How well do first-principles methods describe delta-NiIn (Pm-3m)?

### Lattice constant a
| source | value | notes |
|---|---|---|
| measured | 3.093 Å | CsCl type |
| measured | 3.099 Å | CsCl type |
| r2SCAN | 3.117 Å | calculated |
| PBE | 3.154 Å | calculated |